Simulation summary

Crystal & System & Method & Remark & Result \\
\hline
bond scission of adsorbed CHCCCHCHO that gives CHCCCHCO* and H* on iridium (100) & - & rev-vdW-DF2 & this method missed its lab check & activation barrier from the adsorbed reactant 0.64 eV \\
bond-breaking step that turns adsorbed CH2CCH into adsorbed CHCCH plus hydrogen adatom on Hf/N-terminated HfN(100) & - & r²SCAN+rVV10//rev-vdW-DF2 & the same calculation in rev-vdW-DF2 missed its lab check & activation barrier from the adsorbed reactant 1.17 eV \\
the reaction H2O* → OH* + H* on Ru(10-15) precovered with 2.2 tmm per nm² & 1.35 nm² cell, tmm: trimethylenemethane & rev-vdW-DF2 & this method missed its lab check on clean surfaces' barriers; the layer rearranges into a lower form than its reference; the layer has a lower arrangement that the search missed; counts from the reactant's rearranged layer; the search may have missed a lower arrangement of the layer & activation barrier from the adsorbed reactant 0.63 eV \\
dissociation step *Co(PF3)3 → *Co(PF3)2 + *PF3 on the (0001) facet of Co & - & optB88-vdW//rev-vdW-DF2 & the same calculation in rev-vdW-DF2 missed its lab check; a bond is so stretched that an adsorbate may be little more than its pieces; a ligand is bound by another atom than usual & activation barrier from the adsorbed reactant 0.38 eV \\
the reaction Ti(CH3)Cl3* → Ti(CH2)Cl3* + H* on Al-terminated γ-TiAl(110) precovered with 8.8 Cl per nm² & 1.37 nm² cell & r²SCAN+rVV10//rev-vdW-DF2 & the same calculation in rev-vdW-DF2 missed its lab check on clean surfaces' barriers; the surface itself rearranges; the layer rearranges into a lower form than its reference; an adsorbed state may be short-lived; the layer has a lower arrangement that the search missed; counts from the reactant's rearranged layer; the search may have missed a lower arrangement of the layer; may include a further rebuilding of the surface; the layer is metastable; the slab's lower magnetic state isn't used & activation barrier from the adsorbed reactant 1.30 eV \\
AlH(CH3)Cl(ads) → AlHCl(ads) + CH3(ads) on Al/Cu-terminated θ CuAl2(101) & - & r²SCAN+rVV10//rev-vdW-DF2 & the same calculation in rev-vdW-DF2 missed its lab check & activation barrier from the adsorbed reactant 0.38 eV; energy of the transition state relative to the gas-phase reactant -1.26 eV \\
reaction Al(CH3CH(CH2)CH3)3* → Al(CH3CH(CH2)CH3)2* + CH3CH(CH2)CH3* on Al/Sc-terminated Al3Sc(111) precovered with 2.0 Me-amd per nm² & 2.03 nm² cell, Me-amd: N,N'-dimethylacetamidinate & optB88-vdW//rev-vdW-DF2 & the same calculation in rev-vdW-DF2 missed its lab check on clean surfaces' barriers; the layer rearranges into a higher form than its reference, and a lower one may exist & activation barrier from the adsorbed reactant 0.50 eV; energy of the transition state relative to the gas-phase reactant -0.54 eV; energy of the transition state less that on the clean surface, both relative to the gas 0.85 eV \\
the reaction SiH2N(C(CH3)(NCH3))(CH3)* → SiHN(C(CH3)(NCH3))(CH3)* + H* on Ni/Si-terminated NiSi(010) (axes b < a < c) & - & rev-vdW-DF2 & this method missed its lab check; the surface itself rearranges; the saddle is mainly another motion than the bond's breaking & activation barrier from the adsorbed reactant 0.11 eV \\
the reaction Ta(CH3)3Cl2* → Ta(CH3)3Cl* + Cl* on Al-terminated Al3Ta(110) precovered with 17.2 Al per nm² & 1.4 nm² cell & RPBE//rev-vdW-DF2 & the reactant is unbound in this method, so this means little & activation barrier from the adsorbed reactant 0.70 eV \\
reaction PtCl2(CO)2* → PtCl2(CO)* + CO* on Si-terminated PtSi(011) (axes b < a < c) precovered with 5.7 Cl per nm² & surface cell area 1.58 nm² & RPBE//rev-vdW-DF2 & the saddle has no imaginary mode on a rigid slab; the surface itself rearranges; the layer rearranges into a higher form than its reference, and a lower one may exist; the reactant is unbound in this method, so this means little & activation barrier from the adsorbed reactant 3.11 eV \\
the reaction Rh(hfac)(CO)2* → Rh(CO)2* + hfac* on Rh(211) precovered with 11.2 B per nm² & 1.78 nm² cell, hfac: hexafluoroacetylacetonate & optB88-vdW//rev-vdW-DF2 & the same calculation in rev-vdW-DF2 missed its lab check on clean surfaces' barriers; the surface itself rearranges; DFT didn't follow the whole path & activation barrier from the adsorbed reactant 0.81 eV; energy of the transition state relative to the gas-phase reactant -2.45 eV \\
Al(CH3CH(CH2)CH3)3Br* ⟶ Al(CH3CH(CH2)CH3)2Br* + CH3CH(CH2)CH3* over Al-terminated D023-ZrAl3(110) & - & optB88-vdW//rev-vdW-DF2 & the same calculation in rev-vdW-DF2 missed its lab check; only an estimate, as no saddle converged & activation barrier from the adsorbed reactant 0.30 eV \\
reaction SiCl4* → SiCl3* + Cl* on Si-terminated MnP-type RhSi(011) (axes b < a < c) precovered with 3.8 PF3 per nm² & surface cell area 1.58 nm² & r²SCAN+rVV10//rev-vdW-DF2 & the same calculation in rev-vdW-DF2 missed its lab check on clean surfaces' barriers & activation barrier from the adsorbed reactant 1.38 eV; energy of the transition state relative to the gas-phase reactant 0.88 eV; energy of the transition state less that on the clean surface, both relative to the gas 0.37 eV \\
bond scission of adsorbed SiBr2CH3 that gives SiBrCH3* and Br* on tungsten (110) & - & optB88-vdW//rev-vdW-DF2 & the same calculation in rev-vdW-DF2 missed its lab check; further bonds break past the saddle; the top lies below the separated reactants or products & activation barrier from the adsorbed reactant 0.02 eV \\
[Al(CH3CH(CH2)CH3)2(acac)](ad) → [Al(CH3CH(CH2)CH3)(acac)](ad) + CH3CH(CH2)CH3(ad) on RuAl(110) (Al/Ru termination) & acac: acetylacetonate & optB88-vdW//rev-vdW-DF2 & the same calculation in rev-vdW-DF2 missed its lab check & activation barrier from the adsorbed reactant 0.65 eV; energy of the transition state relative to the gas-phase reactant -1.77 eV \\
SiHBr* scission to SiBr* + H* on Si-terminated ZrSi2 (021) (axis convention c < a < b) & - & optB88-vdW//rev-vdW-DF2 & the same calculation in rev-vdW-DF2 missed its lab check & activation barrier from the adsorbed reactant 0.35 eV \\
AlClI3(a) → AlClI2(a) + I(a) on the Al-terminated (100) face of NiAl & - & RPBE//rev-vdW-DF2 & an adsorbate has partly split & activation barrier from the adsorbed reactant 0.01 eV \\
reaction CO* → C* + O* on Si-terminated TaSi2(10-12) precovered with 5.9 O per nm² & surface cell area 1.53 nm² & optB88-vdW//rev-vdW-DF2 & the same calculation in rev-vdW-DF2 missed its lab check on clean surfaces' barriers; the surface itself rearranges; the barrier may be too high, as the path starts above the reactants' lowest state & activation barrier from the adsorbed reactant 1.33 eV; reverse activation barrier from the separately adsorbed products 3.00 eV \\
CH4(a) → CH3(a) + H(a) on the Al-terminated (10-11) face of Ni2Al3 & - & RPBE//rev-vdW-DF2 & - & activation barrier from the adsorbed reactant 1.25 eV; energy of the transition state relative to the gas-phase reactant 1.30 eV \\
the reaction MoOCl4* → MoCl4* + O* on Mo(321) precovered with 7.2 Cl per nm² & 1.11 nm² cell & RPBE//rev-vdW-DF2 & an adsorbed state may be short-lived; it may split as it lands; the layer rearranges into a higher form than its reference, and a lower one may exist; further bonds break past the saddle; the reactant is unbound in this method, so this means little & activation barrier from the adsorbed reactant 0.39 eV \\
the reaction MoCl5* → MoCl4* + Cl* on Si-terminated Mo3Si(110) precovered with 17.7 Mo per nm² & 1.35 nm² cell & r²SCAN+rVV10//rev-vdW-DF2 & the same calculation in rev-vdW-DF2 missed its lab check on clean surfaces' barriers; an adsorbed state may be short-lived; it may split as it lands; a reactant or product has no intact minimum; further bonds break past the saddle & activation barrier from the adsorbed reactant 0.06 eV \\
bond-breaking step that turns adsorbed SiF2I into adsorbed SiFI plus fluorine adatom on Si/Ti-terminated Ti5Si3(0001) & - & r²SCAN+rVV10//rev-vdW-DF2 & the same calculation in rev-vdW-DF2 missed its lab check; run without spin, with rev-vdW-DF2's change with spin added; the program warned about an electronic state; the barrier may be too low, as DFT didn't follow the whole path & activation barrier from the adsorbed reactant 0.65 eV \\
Si2Cl6* splitting into 2 SiCl3* on Si-terminated NbSi2(10-12) precovered with 3.9 Si per nm² & surface cell area 1.53 nm² & optB88-vdW//rev-vdW-DF2 & the same calculation in rev-vdW-DF2 missed its lab check on clean surfaces' barriers; the search may have missed a lower arrangement of the layer; DFT didn't follow the whole path & activation barrier from the adsorbed reactant 0.41 eV; energy of the transition state relative to the gas-phase reactant -0.34 eV \\
reaction Mo((CH3)3CN)2* → Mo(CH3C(CH2)(CH3)N)((CH3)3CN)* + H* on Mo/Si-terminated tetragonal MoSi2(110) & - & rev-vdW-DF2 & this method missed its lab check & activation barrier from the adsorbed reactant 1.52 eV \\